Calculations on the gas-phase reaction Pt(MeCp)Me3 → PtMe3 + MeCp with ωB97M-V//PBE0-D3(BJ) (remark: not checked against measurements) yield a bond dissociation enthalpy at 298 K of 304.5 kJ/mol, a Gibbs energy of reaction at 298 K and 1 bar of 239 kJ/mol, a Gibbs energy of reaction at 500 K and 1 bar of 194 kJ/mol and a Gibbs energy of reaction at 700 K and 1 bar of 150 kJ/mol.

With DFT-r2SCAN, we obtain for Cl at the Σ5 (310)[001] symmetric tilt grain boundary in fcc Rh (substituting for Rh 1.5 Å from the boundary plane, one solute atom per 0.91 nm²) (remark: this method missed its lab check; the solute relaxes over 1 Å off that site) a segregation energy from a substitutional site in bulk Rh (negative if bound) of -1.44 eV.

With RPA@PBEsol//r2SCAN+rVV10, we obtain for H2O adsorbed on hydroxylated wurtzite ZnO(0001), with 5.6 bridging OH per nm² (coverage 0.92 per nm², intact) (remark: not checked against measurements; the slab has an unscreened polarization field; a bond of the surface opens) an adsorption energy (negative if bound) of -0.94 eV.

Calculations on O⁻ production by DEA to gas-phase ClOF with ClF as the neutral fragment with ωB97M-V//ωB97X-D3(BJ) (remark: not checked against measurements) yield a thermochemical threshold energy at 0 K of 0.20 eV.

With r2SCAN+rVV10, we obtain for one Sn atom on free-standing monolayer 1T-TiS2 with two S vacancies, one in each face and as close as they can be (at the transition state for passing through) a deformation energy of the sheet of 1.98 eV.

With B2GP-PLYP-D3(BJ)//ωB97X-D3(BJ), we obtain for gaseous GaMe(CF3) (name: methyl(trifluoromethyl)gallium) (remark: not checked against measurements) a vertical ionization energy of 8.15 eV, an adiabatic ionization energy of 6.98 eV, a vertical electron affinity of 1.31 eV, an adiabatic electron affinity of 1.84 eV and an anion vertical detachment energy of 2.24 eV.

Calculations on a Zn_{Si}-Li_{i} pair in diamond cubic Si (μ_tot(q = 0) = 1 μB, μ_tot(q = -1) = 0 μB) with DD-r2SCAN yield a mass-weighted displacement ΔQ between the charge states (0/-1) of 1.16 amu^½ Å and a largest displacement of an atom between the charge states (0/-1) of 0.08 Å.

Calculations on a Si dangling bond (backed by three Si, a model of the Pb1 centre) with added SH near the interface of SiO2 on (001)-oriented Si (Si side of interface 2, d = 0.7 Å) with DFT-r2SCAN (remark: one site in one model; the site was built around H, so may be tight; a lower structure may be missing; not checked against measurements) yield a binding energy (positive if bound) relative to a free SH radical (charge 0 before and after) of 2.81 eV, a binding energy (positive if bound) relative to a free SH radical (Fermi level at the VBM of Si) of 2.81 eV, a binding energy (positive if bound) relative to a free SH radical (Fermi level at mid-gap of Si) of 2.81 eV and a binding energy (positive if bound) relative to a free SH radical (Fermi level at the CBM of Si) of 2.74 eV.

With DFT-HSE06, we obtain for a Cu_{i} center in cubic BN (defect charge of -1) (remark: from a small supercell, whose images affect the defect strongly) a distance from Cu to B (the nearest B) of 1.72 Å, a stretching force constant between Cu and B (the nearest B) of 23.8 eV/Å², a distance from Cu to N (the nearest N) of 1.76 Å, a stretching force constant between Cu and N (the nearest N) of 25.3 eV/Å², a distance from Cu to N (the 2nd to 3rd nearest N) of 1.81 Å and a stretching force constant between Cu and N (the 2nd to 3rd nearest N) of 17.8 eV/Å².

With HSE06 on r2SCAN geometries, we obtain for an O atom (neighbours Zn at 1.98 Å (which has 5 O), Zn at 2.07 Å (4 O), Zn at 2.09 Å (5 O), In at 2.20 Å (5 O); 2.34 Å from the defect) with the most spin in its sphere at an O vacancy holding two H (charge +1; as two H on metals; the missing O was bonded to 3 In; nearest metals In at 2.1 Å, In at 2.1 Å, In at 2.2 Å, Zn at 3.3 Å and Zn at 3.4 Å) in amorphous In-Zn mixed oxide with a molar In-to-Zn ratio of 5:1 (remark: a learned potential made the glass; the structure isn't a minimum in HSE06; this form is never the stable one in HSE06) an isotropic ¹⁷O hyperfine coupling of -45.0 MHz, a principal ¹⁷O hyperfine value (smallest in size) of -2.0 MHz, a principal ¹⁷O hyperfine value (middle in size) of -3.0 MHz and a principal ¹⁷O hyperfine value (largest in size) of -130 MHz.

Calculations on the reactant-side complex (gas-phase addition, WOCl4 + CH3OH → W(CH3O)(OH)Cl4) (spin-zero state) with ωB97X-D3(BJ) yield a H-O distance (bond that the reaction breaks) of 0.97 Å, a H-O Mayer bond order (bond that the reaction breaks) of 0.94, a W-O distance (bond that the reaction forms) of 2.38 Å, a W-O Mayer bond order (bond that the reaction forms) of 0.26, a H-O distance (bond that the reaction forms) of 4.42 Å and a H-O Mayer bond order (bond that the reaction forms) of 0.00.

With LAK, we obtain for Hg2Cd (I4/mmm) (r2SCAN structure) (remark: the lattice has imaginary phonons at 295 K in one or more functionals) a product ρλ of resistivity and mean free path (constant mean free path, along a) of 13.4 ×10⁻¹⁶ Ω m², a product ρλ of resistivity and mean free path (constant mean free path, along c) of 9.49 ×10⁻¹⁶ Ω m² and a product ρλ of resistivity and mean free path (constant mean free path, from the conductivity's mean over directions) of 11.8 ×10⁻¹⁶ Ω m².

With ωB97M-V//ωB97X-D3(BJ), we obtain for the electron-induced heterolytic cleavage HfCl2Br → HfClBr⁺ + Cl⁻ in the gas phase (remark: not checked against measurements) a thermochemical threshold energy at 0 K of 9.08 eV.

With r2SCAN on r2SCAN+rVV10 geometries, we obtain for a C atom (bonded to N) of gaseous methyl isocyanide (CNMe) (isolated molecule) a Bader charge of C (ground state) of 0.91 e and a Bader charge of C (with the core hole, counting its charge) of 0.64 e.

Calculations on the gas-phase dissociation BMe2(NEtMe) → BMe2 + NEtMe with CCSD(T)//ωB97X-D3(BJ) (remark: not checked against measurements) yield a bond dissociation energy at 0 K of 5.32 eV.

With transition-state theory on rev-vdW-DF2//r2SCAN+rVV10, we obtain for the reaction O-H* + MoO2Cl2 → O-MoO2Cl* + HCl at a full inhibitor layer of butylphosphonic acid (bound by BuPO3H2 + OH* → PC4H10O3* + H2O; 4.5 per nm²), less one molecule per cell, on hydroxylated m-ZrO2(-111), bridging OH coverage 4.5 nm⁻² (1.33 nm² supercell, gas pressure 10 Pa) (remark: not checked against measurements; from a constrained structure, not a true saddle; the reference layer relaxed to a lower form; with estimated vibrations) a log10 of the net rate per site in s⁻¹, ignoring competing reactions (250 °C) of -7.5, a log10 of the net rate per site in s⁻¹, ignoring competing reactions (400 °C) of -6.2 and a log10 of the net rate per site in s⁻¹, ignoring competing reactions (550 °C) of -5.3.